La2PbI2 in R-3m by HLE17 => calculated smallest direct gap 0.618 eV
3R-indium(II) selenide, (10-10) biaxial strain, ε = +2.4% by GW (G0W0 from r2SCAN) => calculated smallest direct gap 1.452 eV; vs experiment: unstrained InSe (rhombohedral, R3m): smallest direct gap = 1.35 eV